DFT results

Ba4Sr3Ca2 (010) (space group No. 12), 6.7 Å slab | HSE | computed electronic band gap 0.0 eV
Fr2RbLuF6 (space group No. 225) | r²SCAN+D3(BJ)-ATM | computed electronic band gap 5.7 eV
CaCuP2 (001) (space group No. 63), 12.8 Å slab | DFT-LDA | computed electronic band gap 0.0 eV
PtAg3 (space group R-3m), (11-20) surface, 4.2 Å film | WC | computed electronic band gap 0.0 eV
Mn2CoRh5Al8 (space group No. 139) | r²SCAN | computed electronic band gap 0.0 eV
CaV3O8 (space group C2/m), (110) surface, 4.7 Å film | HSE | computed electronic band gap 2.9 eV
In2Ga3P4As (010) (space group No. 8), 6.0 Å slab | HISS+SOC | computed electronic band gap 1.3 eV
ZrAuIn2 (space group No. 123) | r²SCAN | computed electronic band gap 0.0 eV
Mg6MnGa2 (10-10) (space group No. 189), 13.9 Å slab | HSE (remark: not the ground state) | computed electronic band gap 0.0 eV
LiVF6 (space group No. 12) | LAK | computed electronic band gap 3.6 eV
Cu2CdGeSTe3 (010) (space group No. 8), 8.4 Å slab | HSE | computed electronic band gap 1.6 eV
Al2PAs (space group R-3m), (11-20) surface, 5.4 Å film | HSE | computed electronic band gap 0.0 eV
NiAuIn2, (11-20)-cut slab, around 8 Å in thickness | HSE | computed electronic band gap 0.0 eV
Y2Sc2Ge2N (100) (space group No. 139), 6.4 Å slab | HSE | computed electronic band gap 0.0 eV
InSbSTe2 (space group Pm) | vdW-DF | computed electronic band gap 0.3 eV
InNbO4 (space group P2/c) | HSE06@PBE | computed electronic band gap 5.1 eV